Task: estimate the DFT-HSE06 result for In4AsSb3 [Pmm2] (+2% biaxial strain in the (001) plane).
Answer: ΔE vs. the undeformed cell 6.192 meV atom⁻¹ and average in-plane normal stress (+ tensile, − compressive) 1.237 GPa

Task: estimate the r2SCAN0 result for Sn₄GeS₄Se₆ [P3m1].
Answer: calculated minimum direct band gap 1.991 eV

Task: estimate the DFT-r2SCAN result for Zn₆Se₂TeS₃ [P1].
Answer: B_0 68 GPa

Q: What does DFT-r2SCAN give for Ga₂PtRhTi₂ [P6̄m2] (+1.6% (0001) biaxial strain)?
A: The lowest optical phonon frequency at Γ (imaginary shown as negative) is 48.70 cm-1.

Q: What does DFT-PBEsol give for Al₂Au₂Se₃Te [C2]?
A: The CBM effective mass is 0.19 m0.

Task: estimate the DFT-HSE06 result for InZnAg₂ [Cmmm].
Answer: V/N 18 Å³/atom

Q: What does PET-MAD-S 1.6 (machine-learned potential) give for CdCu₂GeSSe₃ [Cm] (at p = 4 GPa)?
A: The V/N is 21 Å³/atom.

Task: estimate the DFT-r2SCAN result for ZnHg₂CdTe₃S [Pm].
Answer: theoretical density 6.630 g cm⁻³, mean NN distance 2.620 Å, lattice constant a 7.642 Å, unit-cell parameter b 4.465 Å, unit-cell parameter c 7.717 Å and conventional unit-cell parameter β 109.0 degrees